Simulation summary

With DFT-r2SCAN, we obtain for an O atom (bonded to 3 In and 1 Zn at 2.10 to 2.28 Å) in amorphous InGaZnO4 (cooled at 270 K/ps) (defect-free, quenched sample 2) (remark: such values missed their lab check; a learned potential made the glass) a ¹⁷O quadrupolar coupling constant C_Q of -3.35 MHz and a quadrupole asymmetry parameter η of 0.30.